Computed values

| Formula | Symmetry | Case | Theory | Calculated E_g (direct) [eV] |
|---|---|---|---|---|
| Sr3Ca3SnS8 | R-3m | +3% uniaxial strain along [11-20], other dimensions held | r2SCAN+D3(BJ)-ATM | 1.462 |
| Ti₃Pb₂O₈ | C2/m | under biaxial strain of +1.5% in the (010) plane | HSE06 | 3.161 |
| AgCu2AsS4 | Pmn21 | - | r²SCAN | 0.467 |
| β-MoSi2 | P6222 | - | HSE06 | 1.119 |
| Cu3VSe3Te | R3m | - | HSE06 | 1.851 |
| K2NiF4-type dibarium stannate | - | under biaxial strain of -1.6% in the (001) plane | WC | 3.186 |
| Mg2CdSe2Te | Cmc21 | - | HSE06 | 2.769 |
| Na2ThP2 | P-3m1 | - | RS-DDH | 2.331 |